DFT results

- amorphous SiO2 with 4.1 OH per nm², reaction C2H6ClOSi* + H* → C2H7ClOSi at a full inhibitor layer of dichlorodimethylsilane (bound by SiMe2Cl2 + H* → SiC2H6Cl* + HCl; 2.8 per nm²), 1.45 nm² cell: HSE06-D3(BJ)//r2SCAN+rVV10 (remark: r2SCAN+rVV10 missed its lab check on layers' densities and losses; one patch of a glass that a learned potential made; the slab has a lower form) ΔE‡ 1.87 eV, ΔE_rxn (adsorbed products) 1.81 eV, energy of reaction to the separated products 2.51 eV, energy cost of desorbing the volatile by-product 0.70 eV
- H-Si(110) surface with each top Si atom singly terminated, etch step (*Si)(*SiH)SiF2 + HCl(g) → (*SiH)SiClF2 + *SiH (HCl breaking the Si-Si back bond; once the site has reacted with 1 HF), A_cell = 1.25 nm²: HSE06-D3(BJ)//r2SCAN+rVV10 with a CCSD(T) cluster correction (remark: r2SCAN+rVV10 missed its lab check on barriers) E_act (adsorbed reactants → TS) 2.18 eV, ΔE‡ measured from the separated reactants 1.97 eV, reverse activation barrier 3.49 eV